Simulation summary

TiTa2C3 [I4/mmm] was studied in DFT-PBE, where its theoretical band gap equals 0.00 eV.

Within DFT-PBE, vacancy-ordered double perovskite PtRb2Cl6 [Fm-3m] is found to have a theoretical band gap of 1.82 eV.